DFT results

compound; system; theory; remark; result
formation of Ru(CH₃C(O)CHC(CH₂)O)(acac)2* + OH* from Ru(acac)3* + O* over Ru(101̄1); acac: acetylacetonate; optB88-vdW//rev-vdW-DF2; "this method puts whole depositions too far uphill; close to its periodic image, so may depend on the cell's size"; ΔE_r (each adsorbed species calculated separately) -0.12 eV
the reaction 1/2 [IrCl3]2(g) + 3/4 N2H4(g) → Ir(s) + 3/4 N2(g) + 3 HCl(g); -; ωB97M-V with measured sublimation enthalpies; this method missed its lab check; ΔH_298K for the reaction -3.06 eV